DFT results

oxygen vacancy with incorporated fluorine near the interface between amorphous Hf0.5Zr0.5O2 and the amorphous SiO2 beneath it, 1.2 Å into the amorphous Hf0.5Zr0.5O2 from interface 1 / DFT (r2SCAN) (remark: one site in one model; shallow levels aren't counted) / charge state stable throughout the band gap of amorphous Hf0.5Zr0.5O2: 1 e